[vdW-DF-C09] Ni₈In₃Bi in No. 187: V/N = 14.0 Å³ per atom
[r2SCAN] ordered Sc₀.₅In₀.₅N in No. 12, under biaxial strain of +3% in the (001) plane: electron band mass = 0.18 m₀
[GW (G0W0@PBE)] Al₃As₂Sb in No. 119: computed E_gap = 1.78 eV
[PET-MAD-S 1.6 (machine-learned potential)] VCrH in No. 8, +4.5% equibiaxial strain in (001), other strain components zero: strain energy Es = 44.07 meV per atom, average of the two in-plane principal stresses (tension taken as positive) = 16.54 GPa
[PBEsol] hafnium germanate in No. 115 (remark: doubtful): harmonic mean of the directional hole effective masses = 1.544 m₀
[MACE-MPA-0+D3(BJ) (machine-learned potential)] zinc oxide in No. 216: Voigt–Reuss–Hill shear modulus = 39.72 GPa, E_VRH = 108.7 GPa, single-crystal elastic constant C11 = 163.4 GPa, single-crystal elastic constant C12 = 125.5 GPa, single-crystal elastic constant C44 = 64.91 GPa, Poisson's ratio (Voigt–Reuss–Hill average) = 0.369 [experiment: ZnO (P63mc): shear modulus 44.2 GPa, Young's modulus 116 GPa (ceramic, 298 K, 1.8% porosity); ZnO (hexagonal, P63mc): Poisson's ratio 0.358 (polycrystal, 293 K)]
[r2SCAN] ordered CoGe₀.₅Si₀.₅ in No. 31, using the Pt₂GeSi cell parameters: electronic density of states near the Fermi level (within about 0.2 eV) = 0.811 states/eV per atom
[PBE] ordered WS₀.₅Se₁.₅, two-dimensional crystal, in-plane εxx = εyy = +0.5%: ⟨dNN⟩ = 2.527 angstrom, thickness excluding van der Waals radii = 3.827 angstrom, shortest W–X distance (X in the first shell) = 2.471 angstrom, longest W–neighbour distance in the first coordination sphere = 2.826 angstrom